Calculated properties

BLYP run on MnGa2O4 [Fd-3m] (remark: not the ground state; doubtful: it includes the strain energy of another functional's geometry) finished: formation energy = -1.83 eV/atom
MS1 run on TaNi₂Te₃ [P2₁/m] (remark: doubtful: it includes the strain energy of another functional's geometry) finished: formation energy = -0.36 eV/atom